| Formula | Symmetry | Method | Density of states within about 0.2 eV of the Fermi energy [states/eV per atom] | Isotropically averaged Drude plasma energy [eV] | in-plane Drude plasma frequency [eV] | c-axis Drude plasma frequency [eV] | Direction-averaged ρλ [10⁻¹⁶ Ω m²] | ρλ perpendicular to the c-axis [10⁻¹⁶ Ω m²] |
|---|---|---|---|---|---|---|---|---|
| ThCr2Si2-type Pd2BaAs2 | I4/mmm | PBE | 0.460 | 4.391 | 4.110 | 4.906 | 15.75 | 17.50 |